Simulation summary

We ran r²SCAN+rVV10 on a surface Mo atom (bonded to 2 O and 10 Mo, and to C of the adsorbate; 1.1 Å below the adsorbate-free surface's top heavy atom) beside intact adsorbed (benzene)(1,3-cyclohexadiene)ruthenium on Mo(110) slab with a p(2×1) array of O adatoms in threefold-coordinated hollows (½ monolayer) (adsorbate coverage of 0.89 per nm²) (remark: partly dissociated, with a bond stretched by over 18%; at best metastable, as a reacted form is lower) and found that its shortest bond length Mo-O is 2.05 Å, its longest bond length Mo-O is 2.11 Å, its shortest bond length Mo-Mo is 2.56 Å, its longest bond length Mo-Mo is 3.19 Å and its bond length Mo-C (to the adsorbate) is 2.57 Å. We ran r²SCAN+rVV10 on a Mo atom (in ClMoO2; bonded to 2 O and Cl, and to 2 O and N of the surface) of the adsorbed product of the step N-H* + MoO2Cl2 → N-MoO2Cl* + HCl on aminated (001) surface of monoclinic HfO2 with 3.8 bridging NH2 and 3.8 bridging OH groups per nm² (adsorbate coverage of 0.95 per nm²) (remark: the surface is metastable, as it has a lower form; the product may have lower forms) and found that its shortest bond length Mo-O is 1.68 Å, its longest bond length Mo-O is 1.79 Å, its bond length Mo-Cl is 2.36 Å, its shortest bond length Mo-O (to the surface) is 2.00 Å, its longest bond length Mo-O (to the surface) is 2.44 Å and its bond length Mo-N (to the surface) is 2.06 Å. We ran r²SCAN+rVV10 on a Mo atom (in ClMoO2; bonded to 2 O and Cl, and to O of the surface) of the adsorbed product of the step MoO2Cl2 → MoO2Cl* + Cl* on clean anatase TiO2(101) surface (adsorbate coverage of 0.86 per nm²) (remark: the product may have lower forms) and found that its shortest bond length Mo-O is 1.67 Å, its longest bond length Mo-O is 1.75 Å, its bond length Mo-Cl is 2.30 Å, its bond length Mo-O (to the surface) is 1.82 Å and its height above the adsorbate-free surface's top heavy atom is 1.5 Å. When a Mo atom (bonded to 2 O and 2 Cl, and to Ru of the surface) of intact adsorbed MoO2Cl2 on adsorbate-free Ru(0001) (adsorbate coverage of 0.99 per nm²) is calculated with r²SCAN+rVV10 (remark: partly dissociated, with a bond stretched by over 18%; at best metastable, as a reacted form is lower), the shortest bond length Mo-O is 1.78 Å, the longest bond length Mo-O is 1.79 Å, the shortest bond length Mo-Cl is 2.68 Å, the longest bond length Mo-Cl is 2.70 Å, the bond length Mo-Ru (to the surface) is 2.44 Å and the height above the adsorbate-free surface's top heavy atom is 2.0 Å. When a Mo atom (in Cl2HMoO2; bonded to 2 O, H and 2 Cl, and to Si of the surface) of reacted MoO2Cl2 (split into Cl2MoO (on H and Si) and O (on Si)) on Si(111), with one H on each top Si atom (coverage 0.87 per nm²) is calculated with r²SCAN+rVV10 (remark: other products may be lower), the shortest bond length Mo-O is 1.65 Å, the longest bond length Mo-O is 2.23 Å, the bond length Mo-H is 1.80 Å, the shortest bond length Mo-Cl is 2.34 Å, the longest bond length Mo-Cl is 2.36 Å and the bond length Mo-Si (to the surface) is 2.61 Å.